Computed values

crystal & symmetry & system & method & d_min(P–Ga), q = -1 [Å] & off-centre displacement of the P atom at charge -1 [Å] \\
\hline
ZnInGaO4 & R3m & P on O's site, on the 3a site with 3 Ga neighbours at a mean 1.91 Å & DFT-r2SCAN & 2.16 & 0.32 \\